Simulation summary

(112̄0)-oriented hexagonal CrMoW₂N₄ surface (P6̄m2), thickness t = 7.0 Å by r2SCAN+rVV10 => mean density of states in a window of roughly ±0.2 eV centred on EF 0.511 states/eV per atom
(112̄0)-oriented hexagonal PdSrP surface (P6₃/mmc), thickness t = 10.2 Å by HSE03 => mean density of states in a window of roughly ±0.2 eV centred on EF 0.597 states/eV per atom
La3Au2As4 (C2/m), (110) surface, 7.9 Å film by PBEsol => mean density of states in a window of roughly ±0.2 eV centred on EF 0.376 states/eV per atom
trigonal Ag₂RhMg₆ (P3̄m1) by BEEF-vdW => mean density of states in a window of roughly ±0.2 eV centred on EF 0.382 states/eV per atom
Zn7Al (I4/mmm), (100) surface, 9.7 Å film by r2SCAN+D3(BJ) => mean density of states in a window of roughly ±0.2 eV centred on EF 0.329 states/eV per atom
(101̄0)-oriented hexagonal SnIrCa surface (P6̄2m), thickness t = 6.2 Å by PBEsol => mean density of states in a window of roughly ±0.2 eV centred on EF 0.296 states/eV per atom
(112̄0)-oriented rhombohedral Mo₄C₃ surface (R3m), thickness t = 7.5 Å by r²SCAN => mean density of states in a window of roughly ±0.2 eV centred on EF 0.526 states/eV per atom
Zn₂AuZr, (110) thin film, ~9 Å thick by HSE06 (remark: doubtful) => mean density of states in a window of roughly ±0.2 eV centred on EF 0.385 states/eV per atom
(110)-oriented orthorhombic Zn₂Ni₃La surface (Cmcm), thickness t = 18.4 Å by r²SCAN => mean density of states in a window of roughly ±0.2 eV centred on EF 0.605 states/eV per atom
(100)-oriented tetragonal ScMg₄Se₅ surface (I4/mmm), thickness t = 3.8 Å by PBEsol => mean density of states in a window of roughly ±0.2 eV centred on EF 0.762 states/eV per atom
Ca3Mg2Al, (110) film, about 11 Å thick, with Ba for the outermost Ca by r²SCAN => mean density of states in a window of roughly ±0.2 eV centred on EF 0.732 states/eV per atom
(100)-oriented orthorhombic Rh₅Nb surface (Cmmm), thickness t = 7.7 Å by LDA => mean density of states in a window of roughly ±0.2 eV centred on EF 1.363 states/eV per atom
(110)-oriented tetragonal Al₂MnCr surface (P4mm), thickness t = 6.1 Å by vdW-DF => mean density of states in a window of roughly ±0.2 eV centred on EF 0.356 states/eV per atom
MgPd2Cu, (110) film, about 11 Å thick by HSE06 => mean density of states in a window of roughly ±0.2 eV centred on EF 0.186 states/eV per atom
Pt₅Mo, (010) thin film, approximately 12 Å thick, with Au on the outermost Pt sites by HSE06 => mean density of states in a window of roughly ±0.2 eV centred on EF 0.393 states/eV per atom
orthorhombic Ni₄PtCo₂ (Imm2) by WC => mean density of states in a window of roughly ±0.2 eV centred on EF 1.153 states/eV per atom, spin polarization near the Fermi level -70.79 %, highest spin magnetic moment among all atomic sites 1.753 μB
(110)-oriented full-Heusler Pd₂MgSb surface, thickness t = 6.8 Å by MGGAC => mean density of states in a window of roughly ±0.2 eV centred on EF 0.547 states/eV per atom
(110)-oriented tetragonal Ru₂V₃ surface (P4/mmm), thickness t = 8.4 Å by HSE06 => mean density of states in a window of roughly ±0.2 eV centred on EF 0.686 states/eV per atom
(100)-oriented monoclinic MoW₂Ta₃ surface (P2/m), thickness t = 8.4 Å by r²SCAN => mean density of states in a window of roughly ±0.2 eV centred on EF 0.878 states/eV per atom
orthorhombic Pt₆Ge₃Si (Amm2) by BEEF-vdW => mean density of states in a window of roughly ±0.2 eV centred on EF 0.401 states/eV per atom
Ta4CN (C2/m) by HISS => mean density of states in a window of roughly ±0.2 eV centred on EF 0.333 states/eV per atom
SrRhBi (P21/m), (010) surface, 9.0 Å film by r²SCAN => mean density of states in a window of roughly ±0.2 eV centred on EF 0.640 states/eV per atom
(100)-oriented orthorhombic Zn₅Ti₂Si surface (Pbam), thickness t = 13.7 Å by rev-vdW-DF2 => mean density of states in a window of roughly ±0.2 eV centred on EF 0.579 states/eV per atom
(112̄0)-oriented rhombohedral NbCaO₃ surface (R3c), thickness t = 5.6 Å by r²SCAN => mean density of states in a window of roughly ±0.2 eV centred on EF 0.556 states/eV per atom